First-principles data

| Compound | Space group | Method | Softest optical mode frequency at q = 0 (negative if unstable) [1/cm] |
|---|---|---|---|
| Mn2HgSi | P4/mmm, #123 | DFT-PBE | 77.00 |